C7H7NO3 in P-1, triclinic was studied in r²SCAN+SOC, where its spin splitting of the valence band equals 0.00 meV, its valence-band linear Rashba/Dresselhaus spin-splitting coefficient equals 0.00 eV Å, its conduction-band spin splitting equals 0.00 meV and its spin-splitting parameter α of the conduction band equals 0.00 eV Å. SiO2 in I-42d, tetragonal was studied in r²SCAN+SOC, where its spin splitting of the valence band equals 0.00 meV and its conduction-band spin splitting equals 0.00 meV. Within r²SCAN+SOC, CeSe4Cl6 in P-1, triclinic is found to have a spin splitting of the valence band of 0.00 meV, a valence-band linear Rashba/Dresselhaus spin-splitting coefficient of 0.00 eV Å, a conduction-band spin splitting of 0.00 meV and a spin-splitting parameter α of the conduction band of 0.00 eV Å. Within r²SCAN+SOC, SrRhAtO6 in P312, trigonal is found to have a spin splitting of the valence band of 25 meV, a valence-band linear Rashba/Dresselhaus spin-splitting coefficient of 0.29 eV Å, a conduction-band spin splitting of 13 meV and a spin-splitting parameter α of the conduction band of 0.13 eV Å. CaGa2I8 in C2/m, monoclinic was studied in r²SCAN+SOC, where its spin splitting of the valence band equals 0.00 meV, its valence-band linear Rashba/Dresselhaus spin-splitting coefficient equals 0.00 eV Å, its conduction-band spin splitting equals 0.00 meV and its spin-splitting parameter α of the conduction band equals 0.00 eV Å. Within r²SCAN+SOC, AsClF2 in Ama2, orthorhombic is found to have a spin splitting of the valence band of 0.00 meV, a valence-band linear Rashba/Dresselhaus spin-splitting coefficient of 0.05 eV Å, a conduction-band spin splitting of 9 meV and a spin-splitting parameter α of the conduction band of 0.12 eV Å. Within r²SCAN+SOC, Cs2PbTa2O7 in Imm2, orthorhombic is found to have a spin splitting of the valence band of 6 meV, a valence-band linear Rashba/Dresselhaus spin-splitting coefficient of 0.14 eV Å, a conduction-band spin splitting of 54 meV and a spin-splitting parameter α of the conduction band of 0.51 eV Å. Within r²SCAN+SOC, C14H12ClNO3 in P-1 is found to have a spin splitting of the valence band of 0.00 meV, a valence-band linear Rashba/Dresselhaus spin-splitting coefficient of 0.00 eV Å, a conduction-band spin splitting of 0.00 meV and a spin-splitting parameter α of the conduction band of 0.00 eV Å.